Calculated properties

crystal  space group  system  method  computed band gap [eV]
Mo2Si3C5  Imm2  (010) facet, film 22.9 angstroms in thickness  hybrid DFT (HSE06)  0.00
NaZn2InS4  Cm  -  GW (G0W0@HSE06)  3.14
PdAu3  P6_3/mmc  (10-10) facet, film 9.8 angstroms in thickness  r²SCAN+SOC  0.00
CsInBr3  Fm-3m  -  r²SCAN+rVV10  0.73
PtCu2  P-3m1  (10-10) facet, film 6.9 angstroms in thickness  HSE12s  0.00
AgTeI  C2/m  (010) surface, 6.3 Å film  DFT (PBEsol)  0.00
Sr2MgSn  Fm-3m  -  hybrid DFT (HSE06)  0.00
Ba2TbSbO6  Fm-3m  -  DFT (PBEsol)  0.29
VNi3  Pmmn  (100) surface, 4.0 Å film  HSE12s  0.00
SbSeO  C2  sheet, 3 layers  rVV10  1.14
Sc4Pt2AuAg  R-3m  (11-20) facet, film 11.7 angstroms in thickness  HISS  0.00
Fe4Pt3Pd  P-1  -  HSE12s  0.00